DFT results

At the DFT (r2SCAN) level, the (01-12) surface of Ti11RhB24 (R-3m) shows a surface formation energy of 3.43 J m-2.